DFT results

BaSrTiNbO6 in F-43m | DFT-PBE (remark: doubtful: it includes the strain energy of another functional's geometry) | E_f: -3.00 eV/atom
Hf4S7O in P1 | WC | E_f: -1.80 eV/atom
Sc4AlGaN6 in C2/m | PET-OMat-S (machine-learned potential) | E_f: -1.46 eV/atom
CsTiI2Cl in P4/mmm | RPBE (remark: doubtful: it includes the strain energy of another functional's geometry) | E_f: -1.10 eV/atom
AgBi2S3Br in P21/m | rSCAN (remark: doubtful: it includes the strain energy of another functional's geometry) | E_f: -0.47 eV/atom
Rb2LiAu3 in P-3m1 | DFT-PBEsol (remark: doubtful: it includes the strain energy of another functional's geometry) | E_f: -0.19 eV/atom
Al3In3Ga2P2As6 in Pm | DFT-PBE | E_f: -0.37 eV/atom
Li4Mg3Bi in Im-3m | RPBE | E_f: -0.18 eV/atom
TiMoGe2Si2 in C2 | DFT-PBEsol | E_f: -0.45 eV/atom
In2AsO5 in P-1 | DFT (LDA) | E_f: -1.60 eV/atom
ScAl2InN4 in Cmmm | SevenNet-l3i5 (machine-learned potential) | E_f: -0.82 eV/atom
ordered Bi2Se2.5Te0.5 in C2/m | PET-OMat-S+D3(BJ) (machine-learned potential) | E_f: -0.34 eV/atom